Formula, Space group, Method, Result
W4PdSi5 (tungsten palladium silicide), P4/mmm, PET-MAD-S 1.6 (machine-learned potential), elastic constant C44 92.01 GPa; Poisson's ratio (Hill average) 0.363; longitudinal speed of sound in a polycrystal 5.107 km/s; transverse speed of sound in a polycrystal 2.370 km/s; elastic Debye temperature 330.0 K
CaMgTl2Br6 (calcium magnesium thallium bromide), R-3, MACE-MPA-0 (machine-learned potential), elastic constant C44 9.67 GPa; highest zone-centre vibration of the computed cell 200.7 cm⁻¹; Poisson's ratio (Hill average) 0.308; longitudinal speed of sound in a polycrystal 2.632 km/s; transverse speed of sound in a polycrystal 1.385 km/s; elastic Debye temperature 143.3 K